Ba3SrO3 (space group #59)
functional: DFT (r2SCAN)
cell volume per atom: 28 Å³/atom

Ga2AlAs3 (space group Imm2), carriers: electrons
functional: hybrid DFT (HSE06)
minimum vertical separation between the two lowest conduction bands near the CBM (HSE06, up to 5 eV): 1.05 eV

Ta2TcC2 (space group P4/nmm), (110) surface
functional: DFT (r2SCAN)
vacuum work function: 4.0 eV

WPt3 (space group #139)
functional: DFT (r2SCAN)
average energy of the filled Pt d states: -4.17 eV

spinel MgTi2S4 (space group Fd-3m)
functional: DFT (r2SCAN)
K0: 82 GPa

Bi3ScO6 (space group R-3)
functional: DFT (r2SCAN)
formation energy from the elements: -1.9 eV per atom

MnPtO4 (space group #43)
functional: hybrid DFT (HSE06)
remark: from a coarse k-mesh
HSE06-calculated average altermagnetic (AM) splitting of opposite-spin bands: 0.053 eV

Ga2CrTe6 (space group P-1)
functional: a learned potential, on a structure that the potential relaxed and DFT didn't
volume of the MLFF-optimized structure without DFT optimization: 29.45 Å³/atom
MLIP formation energy (MLIP-relaxed structure, no DFT relaxation): -0.275 eV per atom
machine-learned force field energy above the hull of competing phases (MLFF-optimised geometry, not optimised by DFT): 57 meV/atom